[rev-vdW-DF2] TaF₂(a) → TaF(a) + F(a) on the Al-terminated (110) face of Al₃Ta (remark: this method missed its lab check; DFT didn't follow the whole path): activation barrier from the adsorbed reactant = 0.65 eV
[PBEsol with spin–orbit coupling + Landauer transport] Σ3 [11̄0] (771)/(113) asymmetric tilt boundary in fcc iridium (remark: the same calculation in r2SCAN missed its lab check; may not be converged): specific resistance = 0.355 fΩ m², mean electron reflection probability (incident from the (771) grain) = 40.4 %, mean electron reflection probability (incident from the (113) grain) = 41.0 %, Landauer conductance per area = 1.148 ×10¹⁵ S/m²
[r2SCAN on r2SCAN+rVV10 geometries] a free-standing (111) film of 5 cation layers cut from non-polar orthorhombic (Pbcn) ZrO2, indexed on a 5.0 × 5.6 × 5.2 Å cell, with 1 HF taken up on each face per 48 Å² cell (remark: not checked against measurements): energy of the crystal that it was cut from relative to the bulk monoclinic (P21/c) phase = 125.9 meV per cation
[optB88-vdW//rev-vdW-DF2] COH* dissociation to CO* + H* on Ni-terminated δ-Ni₂Si(100) (cell axes ordered b < a < c) (remark: not checked against measurements): reaction energy (each species adsorbed separately) = -1.62 eV
[ωB97M-V//ωB97X-D3(BJ)] gas-phase dissociation GeMe2(OMe)2⁺ → GeMe(OMe)2 + CH3⁺ (remark: not checked against measurements): dissociation energy at 0 K = 4.17 eV
[HSE] substrate-free 1L 2H-MoSe₂ with one Y adatom (remark: the same atoms are lower as another defect; not checked against measurements): binding energy of the free neutral atom to the sheet (positive if bound) = 1.55 eV
[r2SCAN with spin–orbit coupling + Boltzmann transport with a constant relaxation time] cubic Laves phase Al₂Lu in Fd3̄m, after r2SCAN structural relaxation (remark: the same calculation in r2SCAN missed its lab check on Hall coefficients for a constant mean free path): ordinary weak-field Hall coefficient at 295 K (negative if electron-like) = 4.17 ×10⁻¹⁰ m³/C
[DD-r2SCAN] α-Al2O3 in R-3c, interstitial H, net spin 0 μB at charge +1 and 1 μB at charge 0 (remark: one charge is never the lowest (negative U)): mass-weighted displacement ΔQ between the charge states (+1/0) = 2.19 amu^½ Å, largest displacement of an atom between the charge states (+1/0) = 1.00 Å
[RPBE//r2SCAN+rVV10] alpha-AlF₃(112̄0), reaction Al* + F* + HCl(g) → AlCl* + HF(g) at a top Al atom (originally bonded to 5 F), surface unit cell of 1.39 nm² (remark: not checked against measurements): reaction energy of the ligand's uptake = 0.37 eV
[RPBE ΔSCF on r2SCAN+rVV10 geometries] pristine TiN (100) facet, W atom (bonded to 6 F, and to N of the surface) of intact adsorbed WF6, areal coverage of 0.86 per square nanometer (remark: not checked against measurements; less sure for a transition metal in a compound): core-level W 4f7/2 binding-energy shift (relative to W bonded to 6 F in gaseous WF6, after adding the adsorbate-free surface's work function) = -8.85 eV
[HSE06 ΔSCF] Si(001)/SiO₂/HfO₂ structure with aluminum incorporated in the gate dielectric, O atom (bonded to 2 Si at 1.61 to 1.62 Å with an angle of 132°; 2.9 Å into the amorphous SiO2 from the Si/SiO2 interface at the channel's upper face) in a stack (remark: atoms' shifts narrowly missed their lab check; one small model of the interface): core-level O 1s binding-energy shift (relative to the mean line inside the amorphous SiO2 on the channel's upper face) = -0.06 eV
[ωB97M-V//ωB97X-D3(BJ)] the gas-phase dissociative ionization e⁻ + Co(OMe) → Co + OCH3⁺ (rearranged) + 2 e⁻ (remark: not checked against measurements; a ground state's spin is unsure; spin-contaminated): thermochemical threshold energy at 0 K = 10.27 eV